Calculated properties

## NaPt$_3$O$_4$ in Pm$\bar{3}$n
r2SCAN+rVV10 results
crystal density: 12.17 g/cm^3
formation energy ΔE$_{cp}$ relative to the most competing phases: -29 meV per atom
cohesive energy: 4.80 eV/atom
DOS at E$_F$: 0.13 per eV per atom

## ThOS in P4/nmm
r2SCAN results
crystal density: 8.68 g/cm^3
formation energy ΔE$_{cp}$ relative to the most competing phases: -103 meV per atom
cohesive energy: 7.27 eV/atom
experimental value: density = 8.78 g/cm³ (tetragonal)

## Nd6Cu2Al10H in P-6, no spin
r2SCAN results
crystal density: 5.29 g/cm^3
DOS at E$_F$: 0.447 per eV per atom

## Ca2H2S3 in R-3m
PBEsol results
crystal density: 2.18 g/cm^3

## Ca$_4$Al$_3$Si$_3$ in P$\bar{3}$m1
r2SCAN results
crystal density: 2.16 g/cm^3
formation energy ΔE$_{cp}$ relative to the most competing phases: 101 meV per atom
cohesive energy: 3.70 eV/atom
DOS at E$_F$: 0.56 per eV per atom

## RbAcTiO4 in P21/c
r2SCAN results
crystal density: 6.00 g/cm^3
formation energy ΔE$_{cp}$ relative to the most competing phases: 8 meV per atom
cohesive energy: 6.13 eV/atom

## Ba$_3$ScTe$_2$S$_3$ in P6$_3$/mcm
r2SCAN+rVV10 results
crystal density: 4.97 g/cm^3
cohesive energy: 4.94 eV/atom
DOS at E$_F$: 0.184 per eV per atom

## V$_4$RuRh$_2$Pt in Pm
r2SCAN results
crystal density: 10.76 g/cm^3
formation energy ΔE$_{cp}$ relative to the most competing phases: 37 meV per atom
cohesive energy: 5.63 eV/atom
DOS at E$_F$: 0.48 per eV per atom